| Formula | Functional | Remark | Result |
|---|---|---|---|
| titanium trialuminide (001) (I4/mmm) deposited on zinc gallium selenide (100) (I4̄) | r²SCAN+rVV10 | this method failed a lab check: work of separation | ideal work of separation (W_sep) 1.59 J/m2 |
| ScAl₃C₃(0001) (P6₃/mmc) deposited on zinc oxide (0001)B (P6₃mc), coincidence cell 2 | r²SCAN+rVV10 | - | ideal work of separation (W_sep) 3.79 J/m2; shortest interatomic distance across the interface 2.09 angstrom |
| TbHg(100) (Pm3̄m) deposited on lead titanate (100) (Pm3̄m) | r²SCAN+rVV10 | this method failed a lab check: work of separation | ideal work of separation (W_sep) 3.58 J/m2 |
| AlTi₄N₃(0001) (P6₃/mmc) deposited on YAg(110) (Pm3̄m), coincidence cell 2 | r²SCAN+rVV10 | - | ideal work of separation (W_sep) 3.12 J/m2; shortest interatomic distance across the interface 2.71 angstrom; Φ(AlTi₄N₃) − Φ(YAg) 1.50 eV |